DFT results

1. BCl3 adsorbed on Si(111), with one Cl on each top Si atom, coverage 0.87 per nm², intact: r2SCAN+rVV10 energy cost of deforming the surface to its adsorbed geometry 0.00 eV, adsorbate deformation energy 0.00 eV, adsorbate-surface interaction energy E$_{int}$ at the adsorbed geometry -0.28 eV, nonlocal dispersion contribution to the adsorption energy -0.20 eV, change in zero-point energy upon adsorption 0.01 eV, ω$_{max}$ of the adsorbate (harmonic) 945 1/cm
2. Si(nPr)(OMe)3 adsorbed on amorphous SiO2 with 4.1 F per nm², coverage 0.69 per nm², intact: r2SCAN+rVV10 (remark: one small patch, and a learned potential made the glass; the surface is metastable, as it has a lower form) energy cost of deforming the surface to its adsorbed geometry 0.08 eV, adsorbate deformation energy 0.06 eV, adsorbate-surface interaction energy E$_{int}$ at the adsorbed geometry -0.98 eV, nonlocal dispersion contribution to the adsorption energy -0.65 eV